Crystal; Symmetry; System; Theory; Remark; Result
metallic silver (Ag); Fm-3m; [111] tensile deformation with full transverse and shear relaxation; DFT (r2SCAN); past the first instability in r2SCAN; "transverse strain perpendicular to the loading direction and to [1-10] at 10% tensile strain -2.1 %; transverse strain perpendicular to the loading direction and to [1-10] at 12.5% tensile strain -2.5 %; transverse strain perpendicular to the loading direction and to [1-10] at 15% tensile strain -2.8 %; transverse strain perpendicular to the loading direction and to [1-10] at 17.5% tensile strain -3.0 %; transverse strain perpendicular to the loading direction and to [1-10] at 20% tensile strain -3.2 %; transverse strain perpendicular to the loading direction and to [1-10] at 21.3% tensile strain -3.3 %"
Mg substituting for In close to the interface between amorphous Al2O3 and bixbyite In2O3(001); -; site in bixbyite In2O3, depth 3.8 Å, origin at interface 1; hybrid DFT (HSE06); "one site in one model; a metastable level; involves a charge at which the stack's own anions bond to each other; this method missed its lab check"; (+1/0) charge-transition level measured from the valence-band top of bixbyite In2O3 1.28 eV
interstitial O near the interface of ZrO2/SiO2 on Si(001); -; 6.5 Å into the Si from interface 1, the upper (001) face of Si against SiO2, bonded to 2 Si at charge 0; hybrid DFT (HSE06); "one site in one model; shallow levels aren't counted"; single stable charge state over the full range of EF in the Si gap 0.00 e
gaseous SnI; -; name: tin monoiodide; binary-encounter-Bethe (BEB) theory on G0W0 levels//ωB97X-D3(BJ); this method missed its lab check; peak electron-impact total ionization cross section (TICS) 11.2 Å²
the aqueous oxidation of the Ge-Ge bond of Ge(OH)F2-GeH3 (a cluster model of germanium) by H2O2; -; 3 further explicit waters, etchant at 1 mol/L, multistep oxidation; ωB97M-V/SMD//B3LYP-D4; "this method missed its lab check; in ωB97M-V/SMD it lies below a neighboring minimum, so is no barrier from that side"; Gibbs energy ΔG of transition state 2 (transfer of hydrogen) relative to the infinitely separated reactants at 25 °C 26.9 kJ/mol
amorphous ternary oxide containing indium and zinc in a mole ratio of 5 to 1; -; In atom (bonded to 5 O at 2.04 to 2.18 Å), defect-free quenched configuration #3; r2SCAN with semicore states; "such values missed their lab check, which had only other elements; a learned potential made the glass"; C_Q (e²qQ/h) of ¹¹⁵In 125 MHz
Mo(110) with one threefold-site O atom per two top-layer Mo atoms (2×1 periodicity); -; "C atom (in C2H6N; bonded to 3 H and N; one of 2 alike) of reacted HfCp(NMe2)3 (split into C9H17HfN2 (on Mo and O) and C2H6N (on Mo)), adsorption density 0.89 nm⁻²"; r2SCAN ΔSCF on r2SCAN+rVV10 geometries; "not checked against measurements; other products may be lower"; EB(C 1s) + Φ(adsorbate-free surface) − EB(C 1s, C bonded to 3 H and N in gas-phase HfCp(NMe2)3) -0.42 eV
amorphous InGaZnO4 with a low mass density of 5.24 g cm⁻³; -; "O atom (bonded to 1 In, 1 Ga and 1 Zn; 2.80 Å from the defect) at an O vacancy holding one H (charge -1; as H on metal; the missing O was bonded to 1 In, 1 Ga and 1 Zn; nearest metals Ga at 1.5 Å, Zn at 1.7 Å, In at 2.3 Å, Zn at 3.0 Å and Zn at 3.3 Å)"; LAK on r2SCAN geometries; "such values missed their lab check; a learned potential made the glass; it may ionize in a larger cell; metals trap two of the electrons, and in HSE06 such forms are almost never as stable as charge +1"; ¹⁷O quadrupolar coupling constant C_Q -2.68 MHz